Compound  System  Method  Remark  Result
clean Cu(111)  reaction C3H7O* + H2 → iPrOH + H* at a full inhibitor layer of isopropanol (bound by iPrOH → C3H7O* + ½ H2; 3.4 per nm²), slab cell with a surface area of 1.48 nm²  RPBE//r2SCAN+rVV10  r2SCAN+rVV10 missed its lab check on layers' densities and losses  activation energy Ea referenced to the adsorbed state 0.49 eV; ETS relative to the separated reactants 0.63 eV; ΔE, separated reactants → adsorbed products -0.41 eV; ΔE, separated reactants → separated products -0.83 eV; by-product desorption energy -0.41 eV
clean W(110)  reaction HfCp(NMe2)3 → Hf(C5H5)(NMe2)2* + NMe2* (HfCp(NMe2)3 = (cyclopentadienyl)tris(dimethylamido)hafnium) at a full inhibitor layer of butanethiol (bound by BuSH → C4H9S* + ½ H2; 6.1 per nm²), surface cell area 1.48 nm², p = 10 Pa  transition-state theory on optB88-vdW//r2SCAN+rVV10  not checked against measurements; from a constrained structure, not a true saddle; with estimated vibrations  log k (base 10, k in s⁻¹) for the surface reaction from the adsorbed state at 250 °C -82.4
amorphous HfO2 with 6.7 OH per nm²  dicarbonyl(cyclopentadienyl)cobalt adsorbed, 1.19 nm² cell, gas at 10 Pa  transition-state theory on r2SCAN+rVV10  not checked against measurements; one patch of a glass that a learned potential made  lg θeq for molecular adsorption at 250 °C, with no reactions considered -5.0
amorphous SiO2 with 4.1 OH/nm²  reaction O-H* + Hf(NMe2)4 → O-Hf(NMe2)3* + HNMe2 (Hf(NMe2)4 = tetrakis(dimethylamido)hafnium) at a full inhibitor layer of octylphosphonic acid (bound by OctPO3H2 + OH* → PC8H18O3* + H2O; 4.1 per nm²), less one molecule per cell,, slab cell with a surface area of 1.45 nm²  ωB97M-V//r2SCAN+rVV10  not checked against measurements; one patch of a glass that a learned potential made; the reference layer relaxed to a lower form; the slab has a lower form  ΔE, separated reactants → adsorbed products -1.22 eV